A 2D sheet of ordered Hf$_{0.4}$Zr$_{0.6}$S$_{2}$ (space group #12) (2L) was studied in vdW-DF-cx (remark: doubtful: differences from other cells or methods may come from unequal k-meshes, smearings or other settings), where its mean electron mass equals 0.50 electron masses.

HfSnSi2O8 (space group Immm) was studied in PBEsol, where its mean electron mass equals 0.34 electron masses.

Within PBEsol, ordered Cd$_{0.5}$Zn$_{0.5}$SnO$_{3}$ (space group #146) is found to have a mean electron mass of 0.14 electron masses.

A 2D sheet of ordered Mg$_{0.5}$Hg$_{0.5}$I$_{2}$ (space group #11) (2L) was studied in LDA, where its mean electron mass equals 0.37 electron masses.

A sheet of Ge2CO2 (space group I-4m2) (3 layers) was studied in PBEsol+D3(BJ), where its mean electron mass equals 0.29 electron masses.

ordered Sn$_{0.75}$Ge$_{0.25}$S$_{1.5}$Se$_{0.5}$ (space group #12) was studied in PBE, where its mean electron mass equals 0.48 electron masses.

Within PBEsol, Y2InN3 (space group Pmmm) is found to have a mean electron mass of 0.12 electron masses.

Within PBEsol, AgAlO2 (space group P63/mmc) is found to have a mean electron mass of 0.50 electron masses.